First-principles data

ZrCl₄ adsorbed on low-quartz SiO₂(101̄0) with 7.6 vicinal silanols per nm² (adsorbed as the whole molecule, 0.76 per square nanometre) was studied in HSE06-D3//r2SCAN+rVV10 (remark: the same calculation in r2SCAN+rVV10 missed its lab check), where its adsorption energy, defined as E(adsorbate/surface) − E(surface) − E(free adsorbate) equals -1.08 eV.
A C atom (bonded to 3 H and Ga; C-Ga 1.99 Å) of intact adsorbed GaMe3 on am-HfO₂ with a surface F concentration of 6.7 at./nm² (adsorbed at an areal density of 0.84/nm²) was studied in PBEsol ΔSCF on r2SCAN+rVV10 geometries (remark: its lab check passed, but had no case like this; one small patch, and a learned potential made the glass; the surface is metastable, as it has a lower form), where its C 1s BE (vs. E_vac of the adsorbate-free surface, one-point calibration to experiment) equals 289.20 eV.
Within r2SCAN+rVV10, a C atom (in a molecule with no bond to the surface; bonded to 3 H and N; one of 6 alike) of intact adsorbed HfCp(NMe2)3 on β-Si3N4(0001) with 6.0 NH2 and 6.0 NH per nm² (coverage 0.67 per nm²) is found to have a smallest bond length d(C–H) of 1.09 Å, a maximum C–H bond length of 1.10 Å, a d_C-N of 1.44 Å and a z coordinate relative to the highest non-hydrogen atom of the slab without adsorbate of 5.2 Å.
A free-standing 0.7 nm thick (110) film of Nb (Im-3m) (3 atomic layers, with 6.4 H atoms/nm² adsorbed in an ordered layer on the top face) was studied in RPBE on rescaled r2SCAN geometries, where its DOS at E_F per conductor atom equals 1.21 states/(eV atom).
An O atom (bonded to 1 In and 2 Ga; 2.54 Å from the defect) at an O vacancy (charge 0; the missing O was bonded to 3 In and 1 Ga; nearest metals In at 1.7 Å, In at 2.0 Å, In at 2.4 Å, Ga at 2.4 Å and Ga at 3.4 Å) in In-Ga-O in the amorphous phase (In:Ga at. ratio 1:1) was studied in r2SCAN (remark: not checked against measurements; a learned potential made the glass; with the core hole its sign may differ), where its initial-state ΔBE(O 1s) vs. the O mean in the defect-free film equals 0.72 eV and its change in the atom's initial-state O 1s binding energy on introducing the defect equals 0.59 eV.
HfO₂:Y (Pca2₁, 6.25% cation-site substitution, 1.56% of O sites vacant for charge balance) ((111) film, -1% biaxial strain, Hf₃₀Y₂O₆₃ SQS cell, homogeneous polarization switching via the tetragonal phase) was studied in LDA (remark: the same calculation in r2SCAN+rVV10 missed its lab check; real films switch at far lower fields), where its theoretical intrinsic coercivity from the steepest slope of the polarization-reversal path, forward equals 13.4 MV/cm and its theoretical intrinsic coercivity from the steepest slope of the polarization-reversal path, backward equals 11.6 MV/cm.
Within r2SCAN+rVV10, an I atom (in a molecule with no bond to the surface; bonded to Hf; one of 4 alike) of intact adsorbed HfI4 on H_fcc/Ru(0001) at θ_H = 1 (adsorbed at an areal density of 0.99/nm²) is found to have a d_I-Hf of 2.67 Å and a z coordinate relative to the highest non-hydrogen atom of the slab without adsorbate of 4.1 Å.
Within rev-vdW-DF2, a single Ge adatom on monolayer 1T-PtS2 (remark: not checked against measurements) is found to have an adsorption energy referenced to the isolated gas-phase atom (negative if bound) of -1.998 eV.
H₃PO₄-mediated Zr–O bond scission in the ZrO₂ model cluster ZrF₃-OZr(OH)₃ in water (3 additional explicit water molecules, 1 M etchant, pathway in which the metal first binds the incoming group) was studied in ωB97M-V/SMD//B3LYP-D4 (remark: this method missed its lab check; includes the metal's uptake of water; the metal may hold too few waters; forms with a further bridge, which can be much lower, were left out), where its Gibbs free energy of the first transition state (Zr-O bond formation) relative to the separated reactants at 25 °C equals -89.6 kJ mol⁻¹, its G(TS2) − G(separated reactants) for H transfer at 25 °C equals -117.5 kJ mol⁻¹ and its Gibbs free energy of TS3 (Zr-O bond formation) relative to the separated reactants at 25 °C equals -115.4 kJ mol⁻¹.
An O atom (bonded to 3 In and 1 Zn; 3.37 Å from the defect) at an O vacancy with one H 4.2 Å away (charge -1; as H on metal; the missing O was bonded to 2 In and 1 Zn; the metals nearest to the vacant site are In at 1.6 Å, In at 1.8 Å, Zn at 2.2 Å, Zn at 2.6 Å and In at 3.4 Å) in a-InGaZnO₄ (low density, 5.24 g/cc) was studied in r2SCAN (remark: not checked against measurements; a learned potential made the glass; metals trap two of the electrons, and in HSE06 such forms are almost never as stable as charge +1; without the cell's charged background, about 0.2 eV higher per unit of positive charge; with the core hole its sign may differ), where its initial-state ΔBE(O 1s) vs. the O mean in the defect-free film equals -0.72 eV and its change in the atom's initial-state O 1s binding energy on introducing the defect equals -0.43 eV.
The band of the symmetric stretch of H bonded to Mo and Si (mixed with the antisymmetric stretch of H bonded to Mo and Si; 2 modes per cell) at the reacting site after the step SiH2Cl2 → SiH2Cl* + Cl* on clean Mo(110) (1.1 nm² supercell) was studied in r2SCAN+rVV10 (remark: not checked against measurements; the product may have lower forms), where its out-of-plane IR intensity per cell equals 31 km/mol.
Randomly placed Ta atoms on Sc sites in Al3Sc (Pm-3m) (12.0 per 100 lattice sites, or 48% of the Sc sites) was studied in PBEsol, where its d_min(Ta–Ta) equals 3.95 Å, its smallest separation between any tantalum atom and its nearest scandium neighbour equals 3.95 Å, its smallest separation between any tantalum atom and its nearest aluminum neighbour equals 2.76 Å, its d_min(Sc–Sc) equals 3.98 Å, its smallest separation between any scandium atom and its nearest aluminum neighbour equals 2.82 Å and its d_min(Al–Al) equals 2.75 Å.
Within r2SCAN, an O atom (bonded to 1 In and 2 Zn; 2.84 Å from the defect) at an O vacancy holding one H (charge +1; as H on metal; the missing O was bonded to 1 In and 3 Zn; nearest metals In at 1.8 Å, Zn at 2.1 Å, Zn at 2.3 Å, Zn at 3.1 Å and Zn at 3.3 Å) in amorphous In-Zn oxide (In:Zn = 1:1) (remark: such values missed their lab check; a learned potential made the glass; includes a lasting rearrangement of the glass) is found to have a C_Q (e²qQ/h) of ¹⁷O of 3.46 MHz and a quadrupole asymmetry parameter η of 0.84.
Within r2SCAN+rVV10, acetylacetone (enol) adsorbed on bare ZrN(100) (coverage 0.73 per nm², intact) is found to have a net Bader charge of the adsorbate of -1.38 e and an adsorbate-induced work-function shift, Δφ of 0.39 eV.
Within r2SCAN, an O atom (bonded to 3 Ga at 1.84 to 1.97 Å) in amorphous In-Ga-Zn oxide (In:Ga:Zn = 1:4:1) (defect-free, quenched sample 7) (remark: such values missed their lab check; a learned potential made the glass) is found to have a C_Q (e²qQ/h) of ¹⁷O of 4.72 MHz and a quadrupole asymmetry parameter η of 0.14.
Within r2SCAN+rVV10 on rescaled rev-vdW-DF2 geometries, a single substitutional Sc impurity in the surface plane of W(110) (remark: the same calculation in rev-vdW-DF2 missed its lab check on pure metals) is found to have a reaction energy ΔE for host + Sc(s) → Sc-substituted host + W(s) of -1.04 eV and an E_segr from a like site at 4.4 Å depth to this site (negative if exothermic) of -1.22 eV.
interstitial H near the interface of SiO2 on the polar faces of 4H-SiC (model 3) (0.1 Å into the amorphous SiO2 from interface 2, the C face, (000-1), of 4H-SiC against SiO2, bonded to 1 C at charge +1, bonded to 1 Si at charge -1) was studied in HSE06 (remark: one site in one model; its depth differs with its charge; this method missed its lab check; includes rebonding), where its ΔQ (+1/-1) equals 11.8 amu^½ Å.
Rh(111)-supported Sb6 cluster (most stable isomer not lying flat on the surface) was studied in PBEsol, where its shortest Sb-Sb bond length in the cluster equals 2.69 Å, its shortest distance to a surface Rh atom equals 2.51 Å, its cluster charge by Bader (QTAIM) partitioning equals 1.50 e, its Hirshfeld net spin population N↑ − N↓ of the cluster equals 0.0 Bohr magnetons and its cluster–support adhesion energy, E_adh (gas-phase cluster fixed in the adsorbed geometry as reference, positive for binding) equals 11.15 eV.
Within r2SCAN, an In atom (with a share of the trapped electrons; neighbours O at 2.15, 2.16 and 2.24 Å; nearest metal In at 2.85 Å; 2.09 Å from the defect) at an O vacancy holding one H (charge -1; as H on metal; the missing O was bonded to 3 In and 1 Zn; nearest metals In at 2.1 Å, In at 2.1 Å, Zn at 2.2 Å, In at 2.6 Å and Zn at 3.7 Å) in amorphous In-Ga-Zn oxide (In:Ga:Zn = 10:1:1) (remark: a learned potential made the glass; it may ionize in a larger cell; metals trap two of the electrons, and in HSE06 such forms are almost never as stable as charge +1) is found to have a s-electron gain inside the atomic sphere vs. the same atom with no defect of 0.20.
A Zn atom (with a share of the trapped electrons; neighbours O at 1.97, 2.03 and 2.28 Å; nearest metal Ga at 2.36 Å; 2.78 Å from the defect) at interstitial H (charge -1; as a hydroxyl; nearest metals Zn at 2.2 Å, Ga at 2.2 Å, In at 2.7 Å, Zn at 2.8 Å and Ga at 3.1 Å) in amorphous In-Ga-Zn oxide (In:Ga:Zn = 1:2:1) was studied in r2SCAN (remark: not checked against measurements; a learned potential made the glass; metals trap two of the electrons, and in HSE06 such forms are almost never as stable as charge +1; without the cell's charged background, about 0.2 eV higher per unit of positive charge; with the core hole its sign may differ), where its initial-state ΔBE(Zn 1s) vs. the Zn mean in the defect-free film equals 0.49 eV and its change in the atom's initial-state Zn 1s binding energy on introducing the defect equals 0.38 eV.
Within RPBE//rev-vdW-DF2, the decomposition of AlH(CH₃)₂* to Al(CH₃)₂* + H* over Al/Ir-terminated IrAl(110) in the presence of preadsorbed atomic fluorine (9.8 atoms/nm²) (1.02 nm² surface supercell) (remark: the layer has a lower arrangement that the search missed; the saddle has no imaginary mode on a rigid slab; the surface itself rearranges; the layer rearranges into a higher form than its reference, and a lower one may exist; the search may have missed a lower arrangement of the layer; may include a further rebuilding of the surface; the clean surface was searched harder than the layer; the clean surface's value is doubtful; it binds differently on the clean surface) is found to have a coverage-induced shift of the transition-state energy from its clean-surface value, both relative to the gas phase of -0.91 eV.
Within r2SCAN+rVV10, wurtzite GaN with Mg on 8.33% of the cation sites and Hf on 8.33% of the cation sites ((0001) film at +2% biaxial strain, one quasi-random Ga40Mg4Hf4N48 cell, uniform polarization reversal through the layered hexagonal structure) is found to have an average anion displacement during polarization switching, measured against the cations of 1.157 Å and an effective charge of an anion over its travel of -3.06 e.
the splitting of surface-bound SiHCl₃ into surface-bound SiCl₃ and one hydrogen adatom on the Si termination of C54-TiSi₂(111) precovered with C₆H₆ at an areal density of 1.7 nm⁻² (1.82 nm² surface supercell) was studied in harmonic transition-state theory on r2SCAN+rVV10//rev-vdW-DF2 (remark: the same calculation in rev-vdW-DF2 missed its lab check on clean surfaces' barriers; any barrier to entering the layer is left out; no saddle, as the path falls straight to the products; may be too fast, as any rise to the separated fragments isn't counted), where its log₁₀ of the reaction probability per gas-surface collision at 300 °C, without blocking by the layer equals -0.3.
the gas-phase ion-pair formation e⁻ + YCl2(NEt2) → YCl(NEt2)⁺ (rearranged) + Cl⁻ + e⁻ was studied in CCSD(T)//ωB97X-D3(BJ) (remark: not checked against measurements), where its thermochemical threshold at 0 K equals 7.39 eV.